We ran HSE06 on a dangling bond on an N atom bonded to three Ga, near the Al2O3–GaN(0001) interface (1.1 Å into the GaN from interface 2, the N face, (000-1), of GaN against Al2O3, total charge +1, reaction: among the atoms of N-H + H on an anion, a step that breaks N-H, Al-O, Al-O, Al-O and O-H and forms N-H, Al-O, O-Al, Al-O and O-H) (remark: one path at one site in one model; not checked against measurements) and found that its energy of the initial state relative to the neutral dangling bond alone, H2 in the gas and a hole at the valence edge of GaN is -3.54 eV and its energy of the final state relative to the neutral dangling bond alone, H2 in the gas and a hole at the valence edge of GaN is -3.79 eV.
We ran HSE06 on RbAgF3 (I4/mcm) (r²SCAN geometry) and found that its mean Fermi velocity is 5.21 ×10⁵ m/s.
We ran r2SCAN+rVV10 on the reaction O-H* + Ru(PhEt)(Et-chd) → O-Ru(Et-chd)(PhEt·H)* (Ru(PhEt)(Et-chd) = (1-ethyl-1,4-cyclohexadiene)(ethylbenzene)ruthenium) on a-WO3 with 4.1 OH/nm² (W native oxide model) (in-plane cell area 1.46 nm²) (remark: this method missed its lab check on barriers; a lower path may exist; an electron probably moves on adsorption; crowded by its periodic images; may be too low, as electrons probably enter the slab's coarsely sampled conduction band; one patch of a glass that a learned potential made; the adsorbed molecule is an ion) and found that its activation barrier (from the adsorbed state) is 0.76 eV.
When surface-bound AlBr2Cl on aluminum-terminated Al3Ta(110) is calculated with detailed balance with unit sticking on rev-vdW-DF2 (remark: this method missed its lab check on binding energies), the log10 of the desorption rate constant in s⁻¹ (200 °C) is -7.6, the log10 of the desorption rate constant in s⁻¹ (300 °C) is -3.3 and the log10 of the desorption rate constant in s⁻¹ (400 °C) is -0.4.
We ran rev-vdW-DF2 on adsorbed CH3NC(C)O on Ru(10-11) (remark: this method missed its lab check) and found that its formation energy (against CH4(g), H2O(g), NH3(g) and H2(g)) is 2.66 eV.
When the reaction SiMe3(NMe2) → SiMe3* + NMe2* (SiMe3(NMe2) = (dimethylamino)trimethylsilane) on hydroxylated ZrO2(-111) in the monoclinic phase, with 4.5 bridging OH/nm² (in-plane cell area 1.33 nm²) is calculated with r2SCAN+rVV10 (remark: the saddle may be that of another motion), the Si-O distance at the transition state (a bond that the reaction forms) is 1.88 Å, the N-Zr distance at the transition state (a bond that the reaction forms) is 2.54 Å, the Si-N distance at the transition state (a bond that the reaction breaks) is 2.02 Å and the lower bound on the transition state's imaginary frequency is 51 cm-1.
When the gas-phase reaction GeHI3 → GeHI2 + I is calculated with a collision-limit estimate on ωB97M(2)//PBE0-D3(BJ) (remark: not checked against measurements), the log10 of an upper bound on the high-pressure rate constant in s⁻¹ (200 °C) is -10.1, the log10 of an upper bound on the high-pressure rate constant in s⁻¹ (300 °C) is -5.3 and the log10 of an upper bound on the high-pressure rate constant in s⁻¹ (400 °C) is -1.9.
We ran transition-state theory with Eckart tunneling on ωB97M-V//ωB97X-D3(BJ) on the gas-phase reaction Si(CH3)3(N(CH3)2) + cyclo[CH2SiH2CH2SiH2] → Si(CH3)3(CH2SiH2CH2SiH2N(CH3)2) (second reactant: a molecular model of a carbosilane ring of two Si; surface modeled: a low-k organosilicate) (remark: not checked against measurements) and found that its log10 of the reaction probability per collision (100 °C, high-pressure limit) is -26.6, its log10 of the reaction probability per collision (200 °C, high-pressure limit) is -22.6, its log10 of the reaction probability per collision (300 °C, high-pressure limit) is -19.9 and its log10 of the reaction probability per collision (400 °C, high-pressure limit) is -18.1.
We ran RPBE on a substitutional Ni impurity (Ni_Ti) in α-Ti (P63/mmc) (remark: the same calculation in PBEsol missed its lab check) and found that its lowest principal value of the elastic dipole (positive if it expands the crystal) is -5.9 eV, its middle principal value of the elastic dipole (positive if it expands the crystal) is -5.1 eV and its highest principal value of the elastic dipole (positive if it expands the crystal) is -5.1 eV.
We ran RPBE ΔSCF on r2SCAN+rVV10 geometries on a surface Ta atom (bonded to 5 N, and to O of the adsorbate; 0.3 Å below the adsorbate-free surface's top heavy atom; one of 2 alike) beside intact adsorbed MoO2Cl2 on bare cubic TaN(100), distorted (coverage 0.65 per nm²) (remark: its lab check passed, but had no case like this; the thin slab distorts; the surface is metastable, as it has a lower form; the slab is probably too thin, so it may be 0.4 eV off) and found that its core-level Ta 4f7/2 binding-energy shift (relative to the substrate's own line) is 0.16 eV.
We ran r2SCAN+rVV10 on a surface N atom (bonded to 2 H, and to F of the adsorbate; donating an H bond to F, donating an H bond to N; 1.6 Å above the adsorbate-free surface's top heavy atom) beside reacted F2 (split into FH2N (with NH2 from the slab, with no bond to the surface) and F (on Si)) on Si3N4(0001) (β phase, NH2: 6.0 nm⁻², NH: 6.0 nm⁻²) (adsorbate coverage of 0.67 per nm²) (remark: other products may be lower) and found that its shortest bond length N-H is 1.02 Å, its longest bond length N-H is 1.03 Å, its bond length N-F (to the adsorbate) is 1.45 Å, its hydrogen-bond length from H to its acceptor (donated to N) is 2.31 Å and its hydrogen-bond length from H to its acceptor (donated to F) is 2.09 Å.
We ran r²SCAN on an O atom (bonded to 3 Al at 1.76 to 1.89 Å; 3.7 Å into the amorphous Al2O3 from the electrode's outer plane) in a stack of a-Al2O3 between ruthenium (0001) contacts (remark: one small model of the interface; the stack has a lower, rebuilt form) and found that its Bader charge of O (ground state) is -1.74 e and its gain of electrons on the atom with a core hole (in the bands within about 1 eV of the Fermi level) is 0.00.
When aqueous [Ga(HO2)3(H2O)2] (trigonal bipyramidal, singlet, ligand bound by 3 O, protonated at O ×3; ligand, in any protonation state: peroxide) is calculated with ωB97M-V/SMD//B3LYP-D4 with no outer waters, the HOMO energy is -9.852 eV, the LUMO energy (may be a diffuse state) is 0.637 eV, the continuum solvation energy is -133.5 kJ/mol and the dipole moment is 4.31 D.
When an isolated neutral O–Cl atom pair (head-on impact, CM-frame energies, lowest electronic state obtained) is calculated with scalar-relativistic CCSD(T) (remark: not checked against measurements), the distance of closest approach (at 1 eV) is 1.232 Å, the distance of closest approach (at 3 eV) is 1.179 Å, the distance of closest approach (at 10 eV) is 1.070 Å, the distance of closest approach (at 30 eV) is 0.926 Å, the distance of closest approach (at 100 eV) is 0.739 Å and the distance of closest approach (at 300 eV) is 0.543 Å.
When the elementary step Al(N(CH3)2)(ads) → Al(ads) + N(CH3)2(ads) on the mixed Al/Ni-terminated NiAl(110) surface is calculated with RPBE//rev-vdW-DF2 (remark: the saddle has no imaginary mode on a rigid slab), the activation barrier from the adsorbed reactant is 1.66 eV.
When the reaction MoO2Cl2 → MoO2Cl* + Cl* at a full inhibitor layer of methanethiol (bound by MeSH → CH3S* + ½ H2; 7.8 per nm²) on clean (110) facet of Mo (in-plane cell area 1.54 nm²) is calculated with rev-vdW-DF2//r2SCAN+rVV10 (remark: not checked against measurements; an inhibitor lifts off the surface, over an unknown barrier; an unconfirmed saddle; includes a rearrangement of the surface; the inhibitors move aside, over an unknown barrier), the transition-state energy (relative to the separated reactants) is -0.08 eV.
When intact adsorbed MeOH on non-crystalline SiO2 carrying 4.1 OH per nm² of surface (adsorbate coverage of 0.69 per nm²) is calculated with r2SCAN on r2SCAN+rVV10 geometries (remark: one small patch, and a learned potential made the glass; the surface is metastable, as it has a lower form), the shift of the vacuum level by the adsorbate (relative to the adsorbate-free surface) is -0.05 eV.
When a vacancy–H defect pair (V_O–H_i) in Si2N2O (Cmc21) (ground-state structure at each charge state q) is calculated with DD-r2SCAN (remark: not checked against measurements), the lowest principal value of the elastic dipole (positive if it expands the crystal) (charge -1, Fermi level at the valence band top) is -11.8 eV, the middle principal value of the elastic dipole (positive if it expands the crystal) (charge -1, Fermi level at the valence band top) is -2.2 eV and the highest principal value of the elastic dipole (positive if it expands the crystal) (charge -1, Fermi level at the valence band top) is 1.3 eV.
When bis(ethylcyclopentadienyl)ruthenium adsorbed on native cobalt oxide, modelled as wurtzite CoO(0001) with 5.7 bridging OH/nm² (in-plane cell area 1.40 nm²) is calculated with HSE06-D3(BJ)//r2SCAN+rVV10 (remark: not checked against measurements), the molecular adsorption energy (negative if bound) is -1.00 eV.
We ran RPBE on Ru on Mo's site in MoSi2 (I4/mmm) (remark: not checked against measurements) and found that its formation energy relative to that of Ru's most stable site (extreme Mo-rich limit, where a native defect costs no energy) is 0.69 eV, its formation energy relative to that of Ru's most stable site (extreme Si-rich limit, where a native defect costs no energy) is 0.00 eV and its formation energy relative to that of Ru's most stable site (chemical potentials midway between their two extremes) is 0.00 eV.
We ran HSE06 + Boltzmann transport with a constant mean free path on bcc Hg (r²SCAN geometry) (remark: not checked against measurements; the lattice has imaginary phonons at 295 K in one or more functionals) and found that its transverse orbital magnetoresistance Δρ/ρ (averaged over three axes, with field times mean free path at 100 T nm) is 0.87 %, its transverse orbital magnetoresistance Δρ/ρ (averaged over three axes, with field times mean free path at 1000 T nm) is 37 %, its longitudinal orbital magnetoresistance Δρ/ρ (averaged over three axes, with field times mean free path at 100 T nm) is 0.38 % and its longitudinal orbital magnetoresistance Δρ/ρ (averaged over three axes, with field times mean free path at 1000 T nm) is 14 %.
We ran harmonic transition-state theory on rev-vdW-DF2 on CNH2* → NH2* + C* on Rh(111) (remark: this method missed its lab check on barriers) and found that its log10 of the forward rate constant in s⁻¹ (200 °C) is -6.4, its log10 of the forward rate constant in s⁻¹ (300 °C) is -3.2, its log10 of the forward rate constant in s⁻¹ (400 °C) is -0.9 and its log10 of the backward rate constant in s⁻¹ (300 °C, per site at unit coverages) is 0.9.
When the substitutional W-P pair (both on Cu sites) in Cu (Fm-3m) (supercell of 108 sites, pair distance 2.44 Å, ideal sites 2.53 Å apart, 4 shared host neighbours) is calculated with r²SCAN, the change in the relaxation volume on pairing is 0.1 Å³, the largest displacement of a host atom is 0.12 Å, the Bader charge of W is 0.61 e, the shortest W-Cu distance is 2.58 Å, the displacement of W off the lattice site is 0.12 Å and the Bader charge of P is -0.59 e.
When a Hf atom (bonded to 5 O at 1.94 to 2.27 Å and 1 F at 2.20 Å; bonded to the added F; 3.0 Å into the monoclinic HfO2(010) from the electrode's outer plane) at F on O's site (2.0 Å into the monoclinic HfO2(010) from the electrode's outer plane) in a stack of stack of HfO2 (monoclinic, (010) orientation) between TiN(001) electrodes with its oxygen content raised by 3.7 atoms/nm² is calculated with r2SCAN ΔSCF (remark: atoms' shifts narrowly missed their lab check; one small model of the interface; a final state screened by an electron from the metal, up to 1 eV under the poorly screened one; the frozen core made Hf's shifts 21% too large in test molecules), the core-level Hf 4f binding-energy shift (relative to the same atom without the defect) is 0.16 eV.